Computed values

Crystal	Case	Method	Remark	Iodine–carbon bond length [Å]	r(I_ads–W_surf) [Å]	Height h above the top non-H atom of the adsorbate-free slab [Å]
clean (110) surface of tungsten	I atom (bonded to C, and to 2 W of the surface) of intact adsorbed EtI, adsorption density 0.88 nm⁻²	r²SCAN+rVV10	at best metastable, as a reacted form is lower	2.26	2.81	2.5